Simulation summary

ordered Ga₂P₀.₅Sb₀.₅Bi in I-42m; GGA-PBEsol; atomic volume: 27.5 Å³ per atom
ordered Sn₀.₅Ge₀.₅ in P3m1; LDA; electronic DOS in a window of about ±0.4 eV centered on the Fermi energy: 0.118 states/eV per atom